Calculated properties

compound & case & method & remark & free-surface segregation energy from a substitutional site in bulk Cu (negative if bound) (solute at its most stable site on either fracture surface) [eV] \\
\hline
Ga at the Σ13 (320)[001] symmetric tilt grain boundary in fcc Cu & one solute atom per 0.69 nm² & r2SCAN & not checked against measurements & -0.51 \\